Simulation summary

Task: estimate the DFT-r2SCAN result for rutile GeO2 (P42/mnm) doped with Nb on 6.25% of the Ge sites (2.2×10²¹ cm⁻³) (periodic array of neutral dopants, at the undoped r2SCAN lattice, site symmetry mmm) (remark: not checked against measurements).
Answer: mean nearest-neighbor distance of Nb 1.995 Å, shortest nearest-neighbor distance of Nb 1.990 Å, longest nearest-neighbor distance of Nb 1.997 Å, displacement of Nb from the lattice site 0.00 Å, magnetic moment per dopant 1 μB and mean nearest-neighbor distance of the replaced atom in the undoped host 1.888 Å

Task: estimate the rev-vdW-DF2 result for CH3N(CH2)CH2CH2N on Al-terminated Ni2Al3(10-11) (remark: this method missed its lab check).
Answer: formation energy (against CH4(g), NH3(g) and H2(g)) 1.60 eV

Q: What does r2SCAN+rVV10//rev-vdW-DF2 give for the reaction Al(C2H5)3I* + ZrI3* → Al(C2H5)2I* + Zr(C2H5)I3* on D0₂₃-structured ZrAl3(110) with Al termination (remark: the same calculation in rev-vdW-DF2 missed its lab check; a reactant or product has no intact minimum)?
A: The activation barrier from the separately adsorbed reactants is 0.52 eV.

Q: What does DFT-HSE06 give for a Hf-for-Ge substitution in hexagonal germanium(IV) oxide (charge +1, spin 1/2, about C1 symmetry, nucleus: Ge with 4 O at 1.72 to 1.74 Å, 4.33 Å from the atom with the most spin) (remark: the isotropic part lacks core polarization)?
A: The principal ⁷³Ge hyperfine value (smallest in size) is 1.45 MHz, the principal ⁷³Ge hyperfine value (middle in size) is 1.54 MHz and the principal ⁷³Ge hyperfine value (largest in size) is 1.58 MHz.

Task: estimate the r2SCAN+rVV10 result for the Pt(001)/P4mm-BaTiO3(001)/Pt(001) junction in short circuit (25 cation planes thick, ending in BaO, fcc Pt strained to fit the film, abrupt single-domain model, planes counted from the interface that the polarization points away from) (remark: not checked against measurements).
Answer: density of states at the Fermi level in cation plane 13 4e-10 per eV per cation, density of states at the Fermi level in cation plane 14 1.6e-08 per eV per cation, density of states at the Fermi level in cation plane 15 2.5e-10 per eV per cation, density of states at the Fermi level in cation plane 16 1.3e-07 per eV per cation, density of states at the Fermi level in cation plane 17 2.1e-09 per eV per cation and density of states at the Fermi level in cation plane 18 1.8e-06 per eV per cation

Task: estimate the DFT-r2SCAN result for Cd on In's site in InAl3P4 in P-43m (an ordered alloy).
Answer: distance from the Cd atom to its nearest neighbour, P (charge 0) 2.51 Å, displacement of the Cd atom from the lattice site (charge 0) 0.05 Å, distance from the Cd atom to its nearest neighbour, P (charge -1) 2.53 Å and displacement of the Cd atom from the lattice site (charge -1) 0.00 Å

Q: What does DFT-r2SCAN give for an O atom (bonded to 3 Ga; 3.50 Å from the defect) at interstitial H (charge -1; as a hydroxyl; nearest metals Ga at 2.4 Å, Ga at 2.5 Å, Ga at 2.7 Å, Ga at 2.9 Å and Ga at 3.2 Å) in Ga2O3 with an amorphous structure (remark: such values missed their lab check; a learned potential made the glass; metals trap two of the electrons; includes a lasting rearrangement of the glass)?
A: The quadrupole coupling C_Q of ¹⁷O is 5.80 MHz and the field-gradient asymmetry η is 0.35.

Task: estimate the r2SCAN+rVV10 result for the reaction O-H* + SiH3(NsBu2) → O-SiH2(NsBu2)* + H2 (first ligand exchange; NsBu2 = di-sec-butylamido) on (101) surface of α-cristobalite SiO2 with 4.9 Q³ silanols per nm² (1.63 nm² cell) (remark: this method missed its lab check on barriers).
Answer: activation barrier (from the adsorbed state) 1.48 eV, transition-state energy (relative to the separated reactants) 0.70 eV, reverse barrier (from the adsorbed products) 2.31 eV and overall barrier (largest rise from any state to a later one, desorption included) 1.48 eV

Q: What does DFT-r2SCAN give for a silicon vacancy close to the interface between a SiO2 overlayer and 4H-SiC(1-100) (2.1 Å into the 4H-SiC from interface 2, at a site bonded to 4 C) (remark: one site in one model; a metastable level in HSE06; the same calculation in HSE06 missed its lab check)?
A: The transition level above valence band of 4H-SiC (-1/-2) is 2.27 eV.

Task: estimate the rev-vdW-DF2//r2SCAN+rVV10 result for the removal of one surface atom as H2O(g) on initially clean m-ZrO2(001) with 2.8 HBr/nm² adsorbed (rearranged structure) (1.07 nm² cell) (remark: not checked against measurements; a rebuilt layer, which a real surface needn't reach; an upper bound).
Answer: removal energy (at the easiest site found, with any ligands taken from the surface) 1.81 eV

Q: What does DFT-HSE06 give for As on the Ga site paired with a Te-for-As substitution in zinc-blende gallium monoarsenide (in its lowest form at each charge) (remark: a charge isn't stable at this strain)?
A: The change in formation energy at a hydrostatic volume change of +1.5% (charge 0) is -122 meV, the change in formation energy at +2% biaxial strain in the (001) plane in the most favourable orientation (charge 0) is -222 meV and the change in formation energy at +1% strain under uniaxial stress along [110] in the most favourable orientation (charge 0) is -52 meV.

Task: estimate the r2SCAN molecular dynamics result for a recoiling S atom in WS2 (2H polytype, bonded to 3 W, 150-atom cell at 0 K, at r2SCAN+rVV10's lattice, kicked about 3° off [000-1], 128° from pointing at a bonded neighbour, on a line that passes 0.2 Å from the W atom 4.7 Å ahead) (remark: not checked against measurements; not every stronger kick left damage; from the kinematics of one head-on collision with a free atom).
Answer: minimum Xe ion energy to give the threshold recoil (for any lasting damage) 13.8 eV and minimum electron energy to give the threshold recoil (for any lasting damage) 114 keV